DFT results

Compound; Space group; System; Theory; Remark; Result; lab value
(100)-oriented CsKS surface; P4/nmm, tetragonal; 15.1 Å slab; HSE06; -; EA 0.97 eV; -
Pd4PtNiGe3; P1, triclinic; -; PBEsol; -; D(E) averaged from about 0.4 eV below to about 0.4 eV above EF 0.259 states/eV per atom; -
Nb5Pt; P-1; -; r2SCAN+SOC; -; V/N 17.5 A^3/atom; -
ilmenite-type zinc metatitanate; R-3, rhombohedral; rhodium substitutional on titanium, 1-in-8 replacement; MACE-MPA-0 (machine-learned potential); -; energy of substitution 7.35 eV; -
Sn3Se2S4; Cm, monoclinic; -; MACE-MPA-0+D3(BJ) (machine-learned potential); -; V/N 23.3 A^3/atom; -
ordered GaAs0.5Sb0.5; P1, triclinic; -; PBEsol+D3(BJ); -; computed HOMO-LUMO gap 0.000 eV; -
h-boron nitride; P63/mmc, hexagonal; lead substitutional on boron, 1-in-24 replacement; PBEsol0; -; "computed width of the largest electronic gap close to EF 3.777 eV; computed HOMO-LUMO gap 0.000 eV; net spin magnetic moment per cell 1 μ_B; maximum site-projected spin moment 0.210 μ_B"; undoped BN (hexagonal, P63/mmc): band gap 5.96 eV
CsTlSe2; I4/mcm, tetragonal; -; PBEsol; -; "harmonic mean of the directional hole effective masses 0.528 m_e; shear modulus (VRH average) 10.02 GPa; polycrystalline Young's modulus (Hill) 25.62 GPa; elastic stiffness constant C11 33.22 GPa; elastic stiffness constant C12 9.71 GPa; elastic stiffness constant C13 7.68 GPa"; -
La3In5; Cmcm; -; mBEEF; -; D(E) averaged from about 0.4 eV below to about 0.4 eV above EF 0.733 states/eV per atom; -
NbVP8; C2, monoclinic; -; r2SCAN; -; "D(E) averaged from about 0.4 eV below to about 0.4 eV above EF 0.425 states/eV per atom; ΔE_mix vs. C2/c VP4 and C2/c NbP4 15.87 meV atom⁻¹"; -
Ga2TeS; -; neutral Ga vacancy (next to 1 Ga and 3 S) in a sheet, 48-atom cell, from the pure elements; r2SCAN; doubtful; formation energy 2.81 eV; -
Ba3Li2ZnCd3Ga6; C2, monoclinic; -; r2SCAN; -; "calculated density 5.702 g/cm3; mean nearest-neighbour distance 2.859 Å; lattice constant a 6.479 Å; lattice parameter b 11.43 Å; lattice parameter c 10.24 Å; angle between the a and c axes of the conventional cell 106.7 deg"; -